Calculated properties

At the r2SCAN with the RPA's correction level, a neutral Co-site vacancy (V(Co)) in cubic CoNi3Al4 intermetallic (Im-3m, cubic) shows an energy of a vacancy of Co with the RPA's correction of 0.51 eV.